Simulation summary

crystal  case  method  remark  infrared intensity (per cell, field normal to the surface) [km/mol]
hydroxylated α-cristobalite SiO2(101) (single silanols, 4.9 OH/nm²)  band of the antisymmetric Si-O stretch of O bonded to two Si and Y (one mode per cell) at the reacting site after the step Y-O-H* + HfCl4 → Y-O-HfCl3* + HCl (earlier: YCp3 binds at O-H and loses Cp as CpH, then H2O replaces the grafted group's Cp with OH, releasing CpH (twice)), cell area 1.6 nm²  rev-vdW-DF2  not checked against measurements; one OH had gained or lost an atom beforehand, which the equation doesn't show; the product may have lower forms  0.3